DFT results

r2SCAN+rVV10 run on monoclinic RbAg2PSe3S (space group Cm, No. 8) finished: electron effective mass at 16° from [101] = 0.18 mₑ, electron effective mass along b = 0.19 mₑ, electron effective mass at 6° from [10−1] = 0.28 mₑ
r2SCAN meta-GGA run on tetragonal Li2YZrF8 (space group I-4, No. 82) finished: m_n* parallel to the (001) plane = 20 mₑ, electron effective mass along c = 42 mₑ
r2SCAN meta-GGA run on orthorhombic In2CrPuO8 (space group Cmmm, No. 65) finished: electron effective mass along c = 2.1 mₑ, effective electron mass in the a direction = 2.4 mₑ, electron effective mass along b = 5.1 mₑ
r2SCAN meta-GGA run on monoclinic Zr2Ni2InSb (space group Pm, No. 6) finished: electron effective mass along b = 0.51 mₑ, effective electron mass m*_e (∥ [10−1]) = 0.54 mₑ, effective electron mass m*_e (∥ [101]) = 1.8 mₑ
r2SCAN meta-GGA run on Tl2ThF6 (space group P-62m) finished: m_n* parallel to the (001) plane = 1.2 mₑ, electron effective mass along c = 0.29 mₑ
r2SCAN+U run on monoclinic Sr2FeSbO6 (space group C2/m, No. 12) finished: effective mass of conduction electrons along a direction inclined 7° to the reciprocal lattice vector a* = 1.9 mₑ, electron effective mass along b = 2.7 mₑ, effective mass of electrons at an angle of 7° to the crystallographic c axis = 2.8 mₑ
r2SCAN meta-GGA run on tetragonal PbPdF4 (space group I4/mcm, No. 140) finished: m_n* parallel to the (001) plane = 1.8 mₑ, electron effective mass along c = 0.92 mₑ
r2SCAN meta-GGA run on Sc3O3(AsO4) (space group R3m) finished: m_n* parallel to the (001) plane = 2.9 mₑ, electron effective mass along c = 1.3 mₑ
r2SCAN+rVV10 run on monoclinic C8H20Cl3NPd (space group C2/m, No. 12) finished: electron effective mass along c = 7.4 mₑ
r2SCAN+rVV10 run on tetragonal Rb2Na2TeS (space group P4mm, No. 99) finished: m_n* parallel to the (001) plane = 0.30 mₑ, electron effective mass along c = 0.26 mₑ
r2SCAN+rVV10 run on triclinic C20H12Cl2N2 (space group P-1, No. 2) finished: electron effective mass m_e* at 10° from a = 7.7 mₑ
r2SCAN+rVV10 run on BaSr2As2 (space group P-3m1) finished: m_n* parallel to the (001) plane = 0.81 mₑ, electron effective mass along c = 0.65 mₑ